Calculated properties

DFT (LDA) gives Ca2PdIn [P4/mmm] (remark: doubtful) a Fermi velocity averaged over the Fermi surface of 6.702 10⁵ m/s.
revTPSS predicts that tetragonal AgV [P4/nmm, #129] (remark: doubtful) has a Fermi velocity averaged over the Fermi surface of 3.337 10⁵ m/s.
HISS predicts that tetragonal ZnVSc2 [P4/mmm, #123] (on the lattice of Sc2NbZn) (remark: doubtful) has a Fermi velocity averaged over the Fermi surface of 3.989 10⁵ m/s.
DFT (r2SCAN) gives cubic SnTi3 [Pm-3m, #221] (+1% uniaxial strain along [111]) (remark: doubtful) a Fermi velocity averaged over the Fermi surface of 1.881 10⁵ m/s.
DFT-PBEsol predicts that orthorhombic CuLa2Si [Pmmm, #47] (remark: doubtful) has a Fermi velocity averaged over the Fermi surface of 3.282 10⁵ m/s.
MS-B86bl gives WTi [Fd-3m] (remark: doubtful) a Fermi velocity averaged over the Fermi surface of 4.093 10⁵ m/s.
PBEsol+D3(BJ) predicts that orthorhombic Al3Ba [Pmmm, #47] (remark: doubtful) has a Fermi velocity averaged over the Fermi surface of 7.681 10⁵ m/s.
hybrid DFT (HSE06) predicts that cubic Al3Ge [Pm-3m, #221] (remark: doubtful) has a Fermi velocity averaged over the Fermi surface of 12.29 10⁵ m/s.
WC gives orthorhombic SnZr [Cmcm, #63] (remark: doubtful) a Fermi velocity averaged over the Fermi surface of 3.475 10⁵ m/s.
DFT (r2SCAN) predicts that Au3Al [P4/mmm] (remark: doubtful) has a Fermi velocity averaged over the Fermi surface of 11.48 10⁵ m/s.
MS-PBEl gives monoclinic RuMo [P21/m, #11] (remark: doubtful) a Fermi velocity averaged over the Fermi surface of 4.427 10⁵ m/s.
TM predicts that cubic Ga2IrRu [Fm-3m, #225] (remark: doubtful) has a Fermi velocity averaged over the Fermi surface of 7.678 10⁵ m/s.
DFT (LDA) predicts that orthorhombic ZnPt2Rh [Cmmm, #65] (-4.5% biaxial strain in the (001) plane) has a Fermi velocity averaged over the Fermi surface of 4.732 10⁵ m/s, a strain energy of 80.90 meV per atom and an average in-plane stress (tensile positive) of -19.30 GPa.
HISS predicts that tetragonal PdTa [P4/nmm, #129] (-1.5% biaxial strain in the (001) plane) (remark: doubtful) has a Fermi velocity averaged over the Fermi surface of 6.605 10⁵ m/s.
hybrid DFT (HSE06) gives orthorhombic AuCuIn2 [Amm2, #38] (remark: doubtful) a Fermi velocity averaged over the Fermi surface of 10.53 10⁵ m/s.
r2SCAN-L predicts that tetragonal Sn2YIn [P4/mmm, #123] (remark: doubtful) has a Fermi velocity averaged over the Fermi surface of 7.435 10⁵ m/s.
DFT (r2SCAN) predicts that Cu3Au-type Pt3V (-1.5% uniaxial strain along [001]) (remark: doubtful) has a Fermi velocity averaged over the Fermi surface of 2.938 10⁵ m/s.
DFT (LDA) predicts that rhombohedral InSc2S [R3m, #160] (remark: doubtful) has a Fermi velocity averaged over the Fermi surface of 3.549 10⁵ m/s.
WC gives rhombohedral Sn2AsSe [R-3m, #166] (on the lattice of Sn2AsTe) (remark: doubtful) a Fermi velocity averaged over the Fermi surface of 6.274 10⁵ m/s.
MS-PBEl predicts that monoclinic CuMo [P21/m, #11] (on the lattice of MoAg) (remark: doubtful) has a Fermi velocity averaged over the Fermi surface of 4.358 10⁵ m/s.
DFT-PBEsol predicts that IrAu3 [Pm-3m] (on the lattice of IrPd3) has a Fermi velocity averaged over the Fermi surface of 4.434 10⁵ m/s, a Drude plasma energy ħω_p averaged over directions of 5.929 eV and a ρ × λ (directional average) of 8.320 10⁻¹⁶ Ω m².
HSE03 gives tetragonal AgLa2Sr [P4mm, #99] (remark: doubtful) a Fermi velocity averaged over the Fermi surface of 2.461 10⁵ m/s.
DFT (LDA) gives In2AuAg [Fm-3m] (remark: doubtful) a Fermi velocity averaged over the Fermi surface of 12.01 10⁵ m/s.
WC predicts that Hf2NbIn [P4/mmm] (remark: doubtful) has a Fermi velocity averaged over the Fermi surface of 3.834 10⁵ m/s.
LAK gives tetragonal SnPtPd2 [P4/mmm, #123] (-1.5% biaxial strain in the (001) plane) a Fermi velocity averaged over the Fermi surface of 2.332 10⁵ m/s, a strain energy of 5.439 meV per atom and an average in-plane stress (tensile positive) of -3.370 GPa.
DFT-PBEsol gives tetragonal InCuNi2 [P4/mmm, #123] (remark: doubtful) a Fermi velocity averaged over the Fermi surface of 3.963 10⁵ m/s.
OFR2 gives tetragonal AlAuNi2 [P4/mmm, #123] (on the lattice of Ni2AuGa) a Fermi velocity averaged over the Fermi surface of 2.589 10⁵ m/s and a largest local spin magnetic moment μ_spin of 0.000 Bohr magnetons.
SCAN gives hexagonal BaSbSi [P-6m2, #187] (on the lattice of BaGeSi) (remark: doubtful) a Fermi velocity averaged over the Fermi surface of 7.905 10⁵ m/s.
SCAN predicts that InSn [P4/mmm] (remark: doubtful) has a Fermi velocity averaged over the Fermi surface of 11.66 10⁵ m/s.
hybrid DFT (HSE06) gives cubic CuAgLaY [F-43m, #216] (remark: doubtful) a Fermi velocity averaged over the Fermi surface of 4.766 10⁵ m/s.
DFT (r2SCAN) predicts that tetragonal Au2MgSc [P4/mmm, #123] (remark: doubtful) has a Fermi velocity averaged over the Fermi surface of 6.787 10⁵ m/s.
SOGGA predicts that hexagonal Ag2ZnPt [P-6m2, #187] (on the lattice of PtAuAg2) (remark: doubtful) has a Fermi velocity averaged over the Fermi surface of 8.483 10⁵ m/s.